With r2SCAN+rVV10, we obtain for orthorhombic MgTeO₄ (space group Cmmm) a formation energy from the elements of -1.8 eV atom⁻¹.
With r2SCAN, we obtain for YCuSn (space group P63/mmc) a formation energy from the elements of -0.6 eV atom⁻¹.